Simulation summary

r2SCAN+rVV10 predicts that Na single atom on pristine 1H-phase MoTe2 monolayer, free-standing (in its adsorbed configuration) has a Bader charge of Na of 0.88 e and a shortest Na–Te distance d_min of 3.07 Å.
r2SCAN+rVV10 gives one Na atom on free-standing pristine monolayer MoS2 in the 1H phase, under 2% biaxial tension (in its adsorbed configuration) a Bader charge of Na of 0.91 e and a shortest Na–S distance d_min of 2.76 Å.
r2SCAN gives an isolated Na atom dissolved interstitially in a-C:H (H atomic fraction 36%) (charge state q = 0, arithmetic mean over cells) (remark: the glass is a bond-switching model; charge or spin leaves the guest in some cells) a q_Bader(Na) at the migration saddle of 0.87 e, a net spin moment at the migration saddle point of 1 Bohr magnetons, a NN distance of Na (migration transition state, TS) of 1.94 Å and a deformation energy of the glass at the diffusion transition state of 0.88 eV.
r2SCAN gives Na substituted at the Ta position in non-crystalline TaN (average over sites) (remark: a learned potential made the glass) a Bader charge of Na of 0.82 e, a volume of the Bader basin of Na of 6.6 Å³, a local magnetic moment of Na of 0.0 Bohr magnetons and a nearest-neighbor distance of Na of 2.17 Å.